* Au1 Ga4 Ir3 La2 (space group P-4m2, #115): r2SCAN 5d-projected electron count per Au site in the occupied bands 9.5, mean energy of the filled gold 5d states measured from the Fermi level -5.52 eV, 4s-projected electron count per Ga site in the occupied bands 1.2, mean energy of the filled gallium 4s states measured from the Fermi level -7.01 eV, 4p-projected electron count per Ga site in the occupied bands 2.1, mean energy of the filled gallium 4p states measured from the Fermi level -3.43 eV